Compound & Space group & Theory & Formation enthalpy [eV per atom] \\
\hline
PdCuSn2 & P-3m1 & SevenNet-0 (machine-learned potential) & -0.3 \\
trigonal Al4TeSeS2 & P3m1, trigonal & optB86b-vdW & -0.7 \\